Simulation summary

crystal & case & method & remark & result \\
\hline
4H-carborundum & point defect O$_{C}$, polytype: 4H, site: C (hexagonal), charge: +1, unpaired electrons: 1, defect conc.: 1E20/cm³, free-carrier scattering: not included & r2SCAN + T-matrix and Boltzmann transport & this method missed its lab check on dopants that give free carriers; leaves out scattering by the defect's spin or reorientation & mean phonon-defect scattering rate from the mass change alone (2 THz) 0.0014 ns⁻¹; mean phonon-defect scattering rate from the mass change alone (3 THz) 0.0073 ns⁻¹; mean phonon-defect scattering rate from the mass change alone (4 THz) 0.024 ns⁻¹; mean phonon-defect scattering rate from the mass change alone (6 THz) 0.13 ns⁻¹; mean phonon-defect scattering rate from the mass change alone (8 THz) 0.69 ns⁻¹; mean phonon-defect scattering rate from the mass change alone (12 THz) 0.82 ns⁻¹ \\
the reaction Al(CH3)Cl2* → Al(CH3)Cl* + Cl* on Co(0001) & - & RPBE//rev-vdW-DF2 & an earlier saddle may be higher; a reactant or product has no intact minimum; further bonds break past the saddle & energy of the transition state relative to the gas-phase reactant -0.49 eV \\
N on O's site in amorphous In-Ga-Zn oxide (In:Ga:Zn = 2:1:1) & at an O site originally bonded to Zn at 1.99 Å, Zn at 2.02 Å, In at 2.15 Å, In at 2.17 Å & HISS & a learned potential made the glass; not checked against measurements, and a related check on crystals missed; one site in one model & reaction energy of filling the O vacancy (negative if favourable) (from ½N2, charge 0 when empty and -1 when filled, Fermi level at the conduction band minimum) -0.58 eV; reaction energy of filling the O vacancy (negative if favourable) (from ½N2, charge +2 when empty and -1 when filled, Fermi level at the conduction band minimum) -1.88 eV \\
a free-standing (010) film of 6 cation layers cut from polar orthorhombic (Pca21) HfO2 & polar axis c, with 1 HF taken up on each face per 26 Å² cell & r2SCAN+rVV10 & not checked against measurements; sensitive to the arrangement of H; the k-mesh can miss a band edge & ionisation energy (mean of both faces) 8.15 eV; electron affinity (mean of both faces) 3.31 eV; calculated band gap (counting any surface states) 4.8 eV \\
amorphous InGaZnO$_{4}$ & O atom (bonded to 2 Ga and 1 Zn; 3.86 Å from the defect) at an O vacancy (charge +2; the missing O was bonded to 2 In and 1 Zn; nearest metals In at 2.2 Å, Ga at 2.4 Å, Zn at 2.7 Å, Ga at 3.0 Å and In at 3.0 Å) & HSE06 on r2SCAN geometries & such values missed their lab check; a learned potential made the glass & quadrupole coupling C_Q of ¹⁷O -4.09 MHz \\
the gas-phase dissociative ionization e⁻ + Mo(CO)4(NH3) → Mo(CO)4 + NH3⁺ + 2 e⁻ & - & PBE0-D3(BJ)//ωB97X-D3(BJ) & not checked against measurements & thermochemical threshold energy at 0 K 11.29 eV \\
gas-phase dissociative electron attachment e⁻ + Si(OMe)3(OtBu) → Si(OMe)2(OtBu)⁻ + OCH3 & - & ωB97M-V//ωB97X-D3(BJ) & not checked against measurements & thermochemical threshold energy at 0 K 3.87 eV \\
gaseous SiCl2(NH2)⁻ & singlet, anion of: amidodichlorosilicon & ωB97X-D3(BJ) & - & Hirshfeld charge on the Si atom -0.05 e; least positive Hirshfeld charge on one Cl atom -0.39 e; most positive Hirshfeld charge on one Cl atom -0.33 e; Hirshfeld charge on the amido ligand -0.23 e \\